Calculated properties

AlMe3 adsorbed on fluorinated bixbyite Y2O3(111), with 3.1 bridging F per nm² (molecular adsorption, coverage 0.52 nm⁻²) was studied in HSE06-D3//r²SCAN+rVV10 (remark: not checked against measurements; counts from the monomer, though the vapour can be largely dimers), where its adsorption energy (negative if bound) equals -2.71 eV.
Within r2SCAN, wurtzite AlN alloyed with Zn and Zr at 25% and 25% of the cation sites, respectively (unstressed, disorder represented by a single Al₂₄Zn₁₂Zr₁₂N₄₈ quasirandom cell) is found to have a static permittivity perpendicular to c (at fixed strain) of 11.19 and a static permittivity along c (at fixed strain) of 18.51.
An O atom (bonded to 1 Ga and 2 Zn; to 2 Ga and 2 Zn without the defect; 3.41 Å from the defect) at an O vacancy holding two H (charge +2; as one H on metal and a hydroxyl; the missing O was bonded to 1 In, 1 Ga and 2 Zn; nearest metals Ga at 1.8 Å, In at 2.1 Å, Zn at 2.4 Å, Zn at 2.5 Å and In at 3.5 Å) in a-InGaZnO₄ obtained at a quenching rate of 270 K ps⁻¹ was studied in r2SCAN (remark: such values missed their lab check; a learned potential made the glass), where its quadrupole coupling C_Q of ¹⁷O equals -4.37 MHz and its field-gradient asymmetry η equals 0.44.
Within PBE0-D3(BJ)//ωB97X-D3(BJ), the gas-phase dissociative ionization e⁻ + SnCl(NMe2) → Sn(NMe2)⁺ + Cl + 2 e⁻ (remark: not checked against measurements) is found to have a thermochemical threshold energy at 0 K of 10.46 eV.
the reaction Al(CH3CH(CH2)CH3)3* → Al(CH3CH(CH2)CH3)2* + CH3CH(CH2)CH3* on Al-terminated θ-CuAl2(001) precovered with 21.9 Cu per nm² (cell cross-section 1.83 nm^2) was studied in r²SCAN+rVV10//rev-vdW-DF2 (remark: the same calculation in rev-vdW-DF2 missed its lab check on clean surfaces' barriers; the layer has a lower arrangement that the search missed; the layer is metastable), where its activation barrier from the adsorbed reactant equals 0.19 eV and its energy of the transition state relative to the gas-phase reactant equals -2.66 eV.
CCCHCHCHO adsorbed on Cu(111) was studied in rev-vdW-DF2, where its shortest bond from adsorbate C to surface Cu equals 1.97 Å, its shortest bond from adsorbate O to surface Cu equals 2.00 Å, its longest C-C bond length within the adsorbate equals 1.41 Å, its longest C-H bond length within the adsorbate equals 1.11 Å and its C-O bond length within the adsorbate equals 1.27 Å.
Within RPBE ΔSCF on r²SCAN+rVV10 geometries, a Cl atom (bonded to Al and 2 Ru of the surface; one of 2 alike) of reacted GaCl3 (split into ClGa (on Ru) and 2 × Cl (on Al and Ru)) on clean RuAl(110) slab (surface coverage 1.00 nm⁻²) (remark: its lab check passed, but had no case like this; other products may be lower) is found to have a core-level Cl 2p3/2 binding energy (from the Fermi level, calibrated to one measured line) of 198.92 eV.
Within B3LYP-D4/C-PCM, the third intermediate in the aqueous cleavage of the Si-N bond of Si(NH2)(OH)2-N(SiH3)2 (a cluster model of silicon nitride) by acid hydrolysis with H3O⁺ (3 further explicit waters, etchant at 1 mol/L, associative path; at this point: adduct) is found to have a Si-N distance (bond to the leaving group) of 1.981 Å.
the aqueous cleavage of the Si-O bond of Si(CH3)(OCH3)(CH2OC(O)(C(CH3)(=CH2)))-OCH3 by OH⁻ (1 M etchant, 3 more waters treated explicitly, associative channel) was studied in ωB97M-V/SMD//B3LYP-D4 (remark: this method missed its lab check; the change with temperature is unreliable), where its Gibbs energy barrier at 80 °C (largest rise from the reactants or any minimum reached first) equals 66.1 kJ/mol and its log10 of the Eyring rate per bond in s⁻¹ (80 °C, 1 mol/L of etchant) equals 3.1.
A Ge_B center in zinc-blende BP (defect charge +1, concentration 1e20 cm⁻³, carrier-phonon scattering not included) was studied in r²SCAN + T-matrix and Boltzmann transport (remark: this method missed its lab check on dopants that give free carriers), where its mean phonon-defect scattering rate from the force-constant change alone (1.5 THz) equals 0.010 ns⁻¹, its mean phonon-defect scattering rate from the force-constant change alone (2 THz) equals 0.032 ns⁻¹, its mean phonon-defect scattering rate from the force-constant change alone (3 THz) equals 0.18 ns⁻¹, its mean phonon-defect scattering rate from the force-constant change alone (4 THz) equals 0.69 ns⁻¹, its mean phonon-defect scattering rate from the force-constant change alone (6 THz) equals 7.5 ns⁻¹ and its mean phonon-defect scattering rate from the force-constant change alone (8 THz) equals 55 ns⁻¹.
Within transition-state theory on HSE06-D3(BJ)//r²SCAN+rVV10 with a ωB97M-V cluster correction, the etch step (*Si)(*SiH)2SiH + HF(g) → (*Si)(*SiH)SiHF + *SiH2 (HF breaking the Si-Si chain bond) on (110) surface of silicon with every outermost atom terminated by a single hydrogen atom (supercell cross-section 1.25 nm²) (remark: r2SCAN+rVV10 missed its lab check on barriers) is found to have a log10 of the rate of crossing the barrier in s⁻¹ (from the gas at 1 Torr, per free site, 25 °C) of -28.7, a log10 of the rate of crossing the barrier in s⁻¹ (from the gas at 1 Torr, per free site, 250 °C) of -14.9, a log10 of the rate of crossing the barrier in s⁻¹ (from the gas at 1 Torr, per free site, 600 °C) of -7.4 and a log10 of the rate constant of crossing the barrier in s⁻¹ (from the adsorbed state, 25 °C) of -21.7.
the gas-phase dissociative ionization e⁻ + ReO2Me → Re(O)Me + O⁺ + 2 e⁻ was studied in PBE0-D3(BJ)//ωB97X-D3(BJ) (remark: not checked against measurements), where its thermochemical threshold energy at 0 K equals 20.55 eV.
Within rev-vdW-DF2, the reaction Ru(CH2CHCHCH2)(PhEt)* + O* → Ru(CH2CHCHCH2)* + cyclo[C(CH2CH3)CH(O)CHCHCHCH]* on Ru(10-11) (PhEt: ethylbenzene) (remark: this method puts whole depositions too far uphill) is found to have a reaction energy (each species adsorbed separately) of 0.92 eV.
An O atom (bonded to 1 Al at 1.70 Å and 1 Hf at 1.90 Å with an angle of 148°; 5.2 Å from the defect's centre; 0.6 Å into the amorphous Al2O3 from the interface) at interstitial H (charge -1; 0.1 Å into the amorphous HfO2 from the interface) in a stack of amorphous HfO2 on amorphous Al2O3 was studied in PBEsol ΔSCF on HSE06 geometries (remark: atoms' shifts narrowly missed their lab check; one small model of the interface; includes a wider rearrangement of the stack; the band offset between the layers probably has the wrong sign), where its core-level O 1s binding-energy shift (relative to the mean line inside the amorphous HfO2 without the defect) equals 0.02 eV, its initial-state part of the O 1s shift (relative to the mean line inside the amorphous HfO2 without the defect) equals -0.49 eV and its final-state (screening) part of the O 1s shift (relative to the mean line inside the amorphous HfO2 without the defect) equals 0.51 eV.
Within PBEsol + Landauer transport, the bcc Mo(001) / Al-terminated CsCl-type NiAl(001) junction (from bottom to top, interface supercell of 4:5 surface cells, strain no more than 0.8%, close-packed rows 27° off those of the crystal before) (remark: the same calculation in r2SCAN missed its lab check on sharp joins of pure metals; an idealized interface) is found to have a specific resistance of 1.82 fΩ m², a mean electron reflection probability (incident from the lower Mo) of 70.7 %, a mean electron reflection probability (incident from the upper NiAl) of 63.3 % and a Landauer conductance per area of 0.3690 ×10¹⁵ S/m².
gaseous SnCl2(NH3) (name: amminedichlorotin) was studied in binary-encounter-Bethe (BEB) theory on Hartree-Fock orbitals with an ωB97M-V threshold (remark: not checked against measurements), where its electron-impact ionization rate coefficient (Maxwellian electrons, kT = 2 eV) equals 4.7e-16 m³/s, its electron-impact ionization rate coefficient (Maxwellian electrons, kT = 3 eV) equals 3.6e-15 m³/s, its electron-impact ionization rate coefficient (Maxwellian electrons, kT = 5 eV) equals 2.2e-14 m³/s and its electron-impact ionization rate coefficient (Maxwellian electrons, kT = 10 eV) equals 1e-13 m³/s.
CuCl + N₂H₄ → Cu(NH₂)₂Cl (gas phase, oxidative addition) was studied in r²SCAN-D4//ωB97X-D3(BJ) (remark: the same calculation in ωB97M-V missed its lab check on activation energies; spin-contaminated), where its activation enthalpy at 298 K (from separated reactants, singlet path) equals -76.6 kJ/mol.
Within RPBE//rev-vdW-DF2, CH₂CH(C)O(a) → CHCH(C)O(a) + H(a) on the Mo(111) facet is found to have an activation barrier from the adsorbed reactant of 0.66 eV.
a free-standing (110) film of 3 cation layers cut from tetragonal (P42/nmc) ZrO2 (indexed on a 3.6 × 3.6 × 5.2 Å cell, bare) was studied in one-shot HSE06 on r²SCAN+rVV10 orbitals and geometries (remark: not checked against measurements), where its energy of the crystal that it was cut from relative to the bulk monoclinic (P21/c) phase equals 96.6 meV per cation.
Within binary-encounter-Bethe (BEB) theory on Hartree-Fock orbitals with an ωB97M-V threshold, gaseous V(CF3)Cl3 (name: trichloro(trifluoromethyl)vanadium) (remark: not checked against measurements; Hartree-Fock's electronic state may differ from DFT's) is found to have a total electron-impact ionization cross section at 10 eV of 0.00832 Å², a total electron-impact ionization cross section at 12 eV of 0.145 Å², a total electron-impact ionization cross section at 15 eV of 0.893 Å², a total electron-impact ionization cross section at 20 eV of 3.79 Å², a total electron-impact ionization cross section at 30 eV of 8.53 Å² and a total electron-impact ionization cross section at 50 eV of 13.2 Å².
Within RPBE on rescaled rev-vdW-DF2 geometries, Al in place of one Si atom 4.4 Å below the Si-terminated tetragonal MoSi2(112) surface (remark: the same calculation in rev-vdW-DF2 missed its lab check on pure metals) is found to have a substitution energy (Al taken from solid Al, Si returned to solid Si) of 0.18 eV.
Within rev-vdW-DF2//r²SCAN+rVV10, the reaction Ru(chd)(CO)2* + H2 → RuH(CO)2(chd·H)* (and then RuC8H10O2 leaves to the gas) on methylated amorphous SiO2 (a model of SiOCH), with 2.8 Si-CH3 and 1.4 OH per nm², carrying the product of Ru(chd)(CO)3 → Ru(chd)(CO)2* + CO (simulation cell cross-section 1.45 nm²) (remark: not checked against measurements; one patch of a glass that a learned potential made; the slab may have a lower form) is found to have an activation barrier (from the adsorbed state) of 0.37 eV, a transition-state energy (relative to the separated reactants) of 0.28 eV, a largest barrier from a minimum on the path itself of 0.62 eV, a reaction energy (from the separated reactants to the adsorbed products) of -0.50 eV, a reaction energy (from the separated reactants to the separated products) of 0.11 eV and a desorption energy of the gaseous product of 0.60 eV.
Within r2SCAN, the Al_Ga-Hᵢ associate in GaN (charge +1, Cs symmetry, atom: the defect's Al, with 4 N and 1 H as neighbours) is found to have a single-atom (Einstein) wavenumber (stiffest axis, with all other atoms held) of 481 cm-1, a single-atom (Einstein) wavenumber (middle axis, with all other atoms held) of 477 cm-1 and a single-atom (Einstein) wavenumber (softest axis, with all other atoms held) of 463 cm-1.
Within RPBE, AlB₂ (P6/mmm) (remark: not checked against measurements) is found to have a Fermi surface area summed over both spins of 34.0 Å⁻², a mean Fermi velocity of 15.0 ×10⁵ m/s and a density of states at the Fermi level of 0.129 states/(eV atom).
Within rev-vdW-DF2 on r²SCAN+rVV10 geometries, one HCl molecule in BPSG oxide with atomic ratios B/Si = 3/14 and P/Si = 2/14 (simulation cell Si₂₈B₆P₄O₇₅) (guest in the most stable position of one cell, its centre 2.84 Å from the nearest atom of the empty glass, nearest guest–host pair H–O at 1.65 Å) (remark: not checked against measurements; the glass is a bond-switching model; for the intact gas, which may also react with the glass) is found to have a solution energy (from the free gas, negative if bound) of -0.43 eV.
Within HSE06-D3(BJ)//r²SCAN+rVV10, the reaction AlH3* → Al vacancy + AlH3(g) at a top Al atom (originally bonded to 3 O and 3 F) on fluorinated α-phase Al₂O₃(0001) with 15.3 F per square nanometre (1.37 nm^2 surface supercell) (remark: not checked against measurements) is found to have a desorption energy of the etch product of 3.64 eV.
Within transition-state theory on optB88-vdW//r²SCAN+rVV10, tetrakis(dimethylamido)molybdenum adsorbed on a full inhibitor layer of butanethiol (bound by BuSH → C4H9* + S* + ½ H2; 2.7 per nm²), less one molecule per cell, on bare W(110) surface (simulation cell cross-section 1.48 nm²) (remark: not checked against measurements; it binds more strongly between the inhibitors; its electronic state is in doubt; rates may be too high at low temperature; with estimated vibrations) is found to have a Arrhenius activation energy of molecular desorption (250 °C) of 1.28 eV, a log10 of the rate constant of molecular desorption in s⁻¹ (150 °C) of 3.4, a log10 of the rate constant of molecular desorption in s⁻¹ (250 °C) of 6.3 and a log10 of the rate constant of molecular desorption in s⁻¹ (350 °C) of 8.3.
Within HSE06, In vacancy with 2 added H atoms near the amorphous Al₂O₃/amorphous In₃GaZn₂O₈ interface (2.3 Å deep in a-In₃GaZn₂O₈, measured from interface 1) (remark: one site in one model; this method missed its lab check) is found to have an isotropic O-17 hyperfine coupling of the atom with the most spin (charge state +2) of -46.0 MHz.
Within r²SCAN + Boltzmann transport with a constant mean free path, Ta2Se3 (P21/m) (r2SCAN structure, axes b < a < c) (remark: this method missed its lab check; the bands' parts of the mean Hall coefficient nearly cancel, so unequal scattering could change even its sign; so anisotropic that a polycrystal's value can lie far from the mean) is found to have an apparent carrier density from the size of the mean Hall coefficient at 295 K of 1.72 ×10²² cm⁻³ and a Hall mobility at 295 K per nm of mean free path of 0.954 cm²/(V s).
gaseous Ni(C2H4)(CO)3 (name: tricarbonyl(ethylene)nickel) was studied in binary-encounter-Bethe (BEB) theory on Hartree-Fock orbitals with an ωB97M-V threshold (remark: not checked against measurements; its ionization threshold is unsure; Hartree-Fock's electronic state may differ from DFT's), where its peak total electron-impact ionization cross section equals 15.2 Å² and its electron energy at the peak of the ionization cross section equals 102 eV.
Within r²SCAN+rVV10, polar o-ZrO₂ co-doped on the cation sublattice with In (3.12%) and Ta (3.12%) (unstressed, disorder represented by a single Zr₃₀InTaO₆₄ quasirandom cell) is found to have a volume per cation site of 33.85 Å³ and a mean polar displacement of the anions from their fluorite sites of 0.287 Å.
The etch step *TaBr3 + *Br → TaBr4(g) (the Ta is an adatom, and takes Br from the terrace) on Br-covered Ta(110) (3.3 Br atoms per nm² on the terrace) (1.23 nm^2 surface supercell) was studied in rev-vdW-DF2//r²SCAN+rVV10 (remark: not checked against measurements; a lower path may exist; a structure isn't fully relaxed; its electronic state is in doubt; the saddle may be that of another motion), where its activation barrier equals 0.64 eV and its reverse barrier (from the adsorbed products) equals 0.11 eV.